First-principles data

A statistically disordered mixed crystal of V1.75Ta0.25O5 (C2/c, no. 15) was studied in HSE06 hybrid DFT, where its calculated band gap including spin-orbit coupling equals 2.85 eV, its calculated minimum vertical gap between the valence and conduction bands equals 3.08 eV and its calculated bandgap bowing coefficient b equals 0.63 eV. An In vacancy in InRb6P3S14 (C2/c, no. 15) (growth conditions most conducive to defect formation) was studied in r²SCAN+rVV10 with HSE06 band edges, where its defect formation energy E^f for a mid-gap Fermi level equals 0.52 eV. The In–Al complex (In_Si–Al_Si) in Si-I was studied in HSE06 hybrid DFT, where its total magnetization for charge state q = 0 equals 0 μ_B, its total magnetization for charge state q = -1 equals 1 μ_B and its total magnetization for charge state q = -2 equals 0 μ_B. Within HSE06 hybrid DFT, a (111)-oriented CrO surface (Cccm, no. 66) (terminated by O over 2 Cr, from the bulk band edges) is found to have a valence band maximum below the vacuum level of 5.44 eV. Within r2SCAN meta-GGA, the (110) surface of CuB2S4O16 (P-1) (ending in O over O, SO (out of SO2), O (out of SO2), O, B, S and 2 O) is found to have a local moment on the copper atoms nearest the surface of 0.69 μ_B. Diffusion of interstitial Ca in Ga2O3 (β-phase, doubly positive) was studied in HSE06 hybrid DFT (remark: this method missed its lab check), where its migration barrier along [0 1 0] equals 0.62 eV. a (001)-oriented AuBiOTe surface (P4/nmm, no. 129) (terminated by half a plane of Au over Te) was studied in r2SCAN meta-GGA, where its direction-averaged surface stress (tensile positive) equals -4.1 N/m. Within r²SCAN+U, the (010) surface of Fe7(PO4)6 (P-1) (ending in O (out of FeO3) over FeO2 (out of FeO3) and P, from the bulk band edges) is found to have a valence band maximum below the vacuum level of 6.06 eV. A Mg substitutional on In in ordered In0.5Ga1.5O3 (P-1, no. 2) was studied in r²SCAN with HSE06 band edges (remark: further charges may be stable), where its N_unpaired (q = 0) equals 1 and its N_unpaired (q = -1) equals 0.00. Within r2SCAN meta-GGA, a (111)-oriented pyrite-type PtP2 surface (terminated by 3 P over P) is found to have an outward relaxation of surface P atoms relative to the slab center of -0.38 angstrom. Within r²SCAN with HSE06 band edges, a Mg vacancy in MgCa2Li4Si2N6 (C2/m, no. 12) (remark: further charges may be stable) is found to have a (-/2-) double acceptor level above the valence band of 1.57 eV and a (-/2-) double acceptor level below the conduction band of 3.02 eV. Within r²SCAN with HSE06 band edges, a Ti substitutional on Ta in Pt3Ta2Se8 (Pbam, no. 55) is found to have an acceptor ionization energy (0/-) of 0.13 eV and a (0/-) acceptor level below the conduction band of 1.04 eV.